an isolated neutral Zn–As atom pair (lowest electronic state found, relative to the separate atoms) was studied in scalar-relativistic ωB97M-V (remark: not checked against measurements), where its interaction energy at a separation of 0.25 Å equals 10094.6 eV, its interaction energy at a separation of 0.3 Å equals 6663.9 eV, its interaction energy at a separation of 0.35 Å equals 4402.1 eV, its interaction energy at a separation of 0.4 Å equals 3006.3 eV, its interaction energy at a separation of 0.45 Å equals 2140.9 eV and its interaction energy at a separation of 0.5 Å equals 1567.0 eV.
acetylacetone (enol) adsorbed on bare wurtzite ZnO(10-10) (coverage 0.75 per nm², intact) was studied in RPBE-D3//r2SCAN+rVV10 (remark: at best metastable, as a reacted form is lower in r2SCAN+rVV10), where its adsorption energy, defined as E(adsorbate/surface) − E(surface) − E(free adsorbate) equals -1.30 eV.
An O atom (bonded to 3 In and 1 Ga; 3.53 Å from the defect) at an O vacancy (charge 0; the missing O was bonded to 1 In, 1 Ga and 1 Zn; nearest metals Zn at 1.3 Å, Ga at 2.0 Å, In at 2.4 Å, Ga at 3.2 Å and Ga at 3.5 Å) in a-InGaZnO$_{4}$ (cooling rate 270 K/ps) was studied in HSE06 on r2SCAN geometries (remark: such values missed their lab check; a learned potential made the glass), where its oxygen-17 quadrupolar coupling C_Q equals 3.02 MHz.
The initial uptake of HfCl4 after the inhibitor diethyl sulfide (100 Pa; a full layer wherever it stays) on bare Ru(0001) as against amorphous HfO$_{2}$ with 6.7 × 10¹⁴ OH/cm² (precursor at 10 Pa) was studied in transition-state theory on r2SCAN+rVV10 (no better than guessing on published processes) (remark: this method missed its lab check on sticking probabilities; first steps on ideal surfaces, not a film's selectivity; one patch of a glass that a learned potential made; this approach missed its lab check on selectivity; uptake on HfO2 may be too high; uptake on Ru(0001) is rough), where its lg of the substrate-to-substrate uptake rate ratio, Ru(0001) divided by HfO$_{2}$, T = 150 °C equals 0.0.
undoped tetragonal HfO$_{2}$ (P42/nmc) with charge-uncompensated vacancies on 3.12% of O sites (stress-free, Hf32O62 cell) was studied in r2SCAN+rVV10 (remark: this method missed its lab check), where its E − E_Pca2_1 equals 73.6 meV per formula unit.
Within harmonic transition-state theory on rev-vdW-DF2, the reaction Cu(dmap)2* → Cu(CH3N(CH3)CH2C(CH3)O)(dmap)* + H* on Al-terminated θ-CuAl2(001) precovered with 5.5 CH3 per nm² (1.83 nm² cell, dmap: 1-dimethylamino-2-propoxide) (remark: this method missed its lab check on clean surfaces' barriers; the surface itself rearranges; the layer rearranges into a higher form than its reference, and a lower one may exist; may be too fast, as any rise to the separated fragments isn't counted) is found to have a log10 of the rate constant of the forward reaction in s⁻¹ at 200 °C of -5.3, a log10 of the rate constant of the forward reaction in s⁻¹ at 300 °C of -2.0, a log10 of the rate constant of the forward reaction in s⁻¹ at 400 °C of 0.3 and a base-10 logarithm of the reaction probability per incident gas molecule at 300 °C, if not blocked by the layer of 0.0.
An In atom (bonded to 6 O at 2.10 to 2.45 Å) in a-In-Ga-O (cation ratio In:Ga = 2:1) (defect-free, quenched sample 2) was studied in HSE06 on r2SCAN geometries (remark: such values missed their lab check, which had only other elements; a learned potential made the glass), where its ¹¹⁵In C_Q equals -180 MHz.
Within HSE06 hybrid DFT, an Y dopant on a Ta site in B-ditantalum pentoxide in C2/c (remark: a charge may not be stable; the host's gap is unsure) is found to have a (0/-) CTL above the VBM of 1.16 eV, a (0/-) CTL below the CBM of 3.60 eV, a (-/2-) CTL above the VBM of 1.18 eV and a (-/2-) CTL below the CBM of 3.58 eV.
The reaction F* + BF2* → BF3 (ligand's removal by a reducing agent's fragment; following BF3 → BF2* + F*; the grafted B is bonded to two Rh of the surface) on unpassivated Rh(111) surface (0.99 nm² cell) was studied in RPBE//r2SCAN+rVV10 (remark: not checked against measurements; its electronic state is in doubt; r2SCAN+rVV10's magnetism here may be an artefact), where its net reaction energy to the desorbed, separated products equals -1.54 eV, its pre-desorption reaction energy (to adsorbed products) equals -1.30 eV and its desorption energy of the gas-phase product equals -0.25 eV.
Within r2SCAN meta-GGA, the complex formed by an O vacancy defect and a H interstitial in theta-aluminum(III) oxide (charge -1, at a 3-fold site of O, Cs symmetry, local vibrational mode: the 2nd highest of 3) is found to have a harmonic vibrational wavenumber of 1692 1/cm and a harmonic vibrational frequency of the deuterated defect (H → D) of 1224 1/cm.
zinc blende GaN with Sc on 8.33% of the cation sites (stress-free, one quasi-random Ga44Sc4N48 cell) was studied in DFT-LDA, where its cell parameter a equals 4.486 angstrom.
Within DD-r2SCAN, a substitutional Be dopant in diamond (carbon) (net spin 3 μB at charge +1 and 2 μB at charge 0) (remark: the spin is unsure) is found to have a mass-weighted structural difference ΔQ = (Σ m$_{i}$ ΔR_i²)^½ between charge states +1 and 0 of 0.42 amu^½ Å and a max. atomic displacement, +1/0 of 0.08 angstrom.